Simulation summary

At the r2SCAN+D3(BJ) level, ZrTiSe4 (C2/m, monoclinic) shows a mean distance from Se to its 3 nearest neighbours of 2.621 Å.